Simulation summary

tetragonal PbS₃SeSr₃ (P4/nmm)
functional: r²SCAN+rVV10
heat of formation: -2.02 eV atom⁻¹

monoclinic In₁₀Sn₃Te₁₉Tl₂ (C2)
functional: r²SCAN+rVV10
heat of formation: -0.38 eV atom⁻¹

orthorhombic SbScSe₃ (Pnma)
functional: r²SCAN+D4
heat of formation: -1.13 eV atom⁻¹

tetragonal HgIn (I4₁md)
functional: DFT (r2SCAN)
heat of formation: 0.01 eV atom⁻¹

orthorhombic CsDySb₂Te₅ (Pnma)
functional: r²SCAN+rVV10
heat of formation: -0.78 eV atom⁻¹

hexagonal Ge₃Li₂Na₃ (P6₃/mcm)
functional: DFT (r2SCAN)
heat of formation: -0.11 eV atom⁻¹

RuRh3Be16Al4 (P3m1)
functional: DFT (r2SCAN)
heat of formation: -0.55 eV atom⁻¹

delafossite AgO₂Rh (R3̄m)
functional: DFT (r2SCAN)
heat of formation: -0.73 eV atom⁻¹

trigonal BeO₈Re₂ (P3̄m1)
functional: optB86b-vdW
heat of formation: -1.83 eV atom⁻¹

tetragonal F₂HKMg (P4/mmm)
functional: r²SCAN+rVV10
heat of formation: -2.53 eV atom⁻¹

monoclinic Bi₂InLa (P2₁/m)
functional: DFT (r2SCAN)
heat of formation: -0.69 eV atom⁻¹

V2O(PO4) (I41/amd)
functional: DFT (r2SCAN)
heat of formation: -2.54 eV atom⁻¹

half-Heusler HfIrSb (F-43m)
functional: DFT (r2SCAN)
heat of formation: -1.04 eV atom⁻¹

orthorhombic Au₂NaTl (Cmcm)
functional: DFT (r2SCAN)
heat of formation: -0.19 eV atom⁻¹

orthorhombic B₂O₉Sb₄ (Pmmn)
functional: hybrid DFT (HSE06)
heat of formation: -1.68 eV atom⁻¹

rhombohedral CaHKS (R3m)
functional: DFT-PBEsol
heat of formation: -1.09 eV atom⁻¹

monoclinic F₅KPb₂ (P2₁/c)
functional: DFT (r2SCAN)
heat of formation: -2.65 eV atom⁻¹

La7Mg2N8 (P63/mmc)
functional: DFT (r2SCAN)
heat of formation: -1.38 eV atom⁻¹

cubic AgS (F4̄3m)
functional: DFT (r2SCAN)
heat of formation: 0.12 eV atom⁻¹

orthorhombic O₄SZn₅ (Pnma)
functional: DFT (r2SCAN)
heat of formation: -1.25 eV atom⁻¹

monoclinic CaN₆Na₂Nb₃ (C2/m)
functional: DFT-PBEsol
heat of formation: -1.04 eV atom⁻¹

monoclinic CdInSbTe₂Zn (Cm)
functional: r²SCAN+rVV10
heat of formation: -0.38 eV atom⁻¹

1T-LiTiS2 (P-3m1)
functional: DFT (r2SCAN)
heat of formation: -1.63 eV atom⁻¹

trigonal Sc₃Se₂Si (P3̄m1)
functional: DFT (r2SCAN)
heat of formation: -1.50 eV atom⁻¹

orthorhombic GaNiZn (Cmcm)
functional: DFT (r2SCAN)
heat of formation: -0.18 eV atom⁻¹

strontium-intercalated graphite (C₆Sr)
functional: DFT (r2SCAN)
heat of formation: -0.08 eV atom⁻¹

orthorhombic Hf₂O₉V₂ (Cmce)
functional: r²SCAN+U
heat of formation: -3.05 eV atom⁻¹

Li2Te (P4/nmm)
functional: DFT (r2SCAN)
heat of formation: -1.13 eV atom⁻¹
experiment: Li2Te (Fm-3m): formation enthalpy = -355.64 kJ/mol (298.15 K)

tetragonal LiSTl (P4/nmm)
functional: DFT (r2SCAN)
heat of formation: -0.94 eV atom⁻¹

hexagonal S₂V (P6₃/mmc)
functional: HSE06+D3
heat of formation: -1.03 eV atom⁻¹

trigonal Ag₂Ir₆Rh₄Sb₈Se₉Te₇ (P3)
functional: r²SCAN+rVV10
heat of formation: -0.44 eV atom⁻¹

tetragonal HfMgN₂ (I4₁/amd)
functional: DFT (r2SCAN)
heat of formation: -1.68 eV atom⁻¹